First-principles data

Q: What does r2SCAN+rVV10 give for CrS6F2 (C2/m)?
A: The mean field temperature is 30 K, the Curie Weiss temperature is -30 K, the magnon bandwidth is 3.9 meV and the fastest magnon speed is 2.1 km/s.

Task: estimate the DFT-r2SCAN result for monoclinic V$_2$Cr$_3$CsSe$_8$ (C2/m, #12).
Answer: mean field temperature 774 K, Curie Weiss temperature 371 K, magnon bandwidth 321 meV, fastest magnon speed 7.5 km/s and slowest magnon speed 3.2 km/s